{"formula": "KMoSbO₆", "sg": "Ima2", "xc": "r2SCAN with independent particles and HSE06's gap, where absorption reaches 1 per μm", "remark": "by direct transitions alone, 0.06 eV above the indirect gap", "photon energy at which the absorption coefficient reaches 1 μm⁻¹ [eV]": 3.98}
{"formula": "ordered Cs₀.₂₅Rb₀.₂₅Na₀.₅O", "sg": "P3̄m1", "xc": "r²SCAN", "ion-clamped dielectric constant": 2.74, "frequency of the lowest-lying optic mode at the zone centre [cm-1]": 46, "highest phonon frequency at Γ with the non-analytical term correction [cm-1]": 808}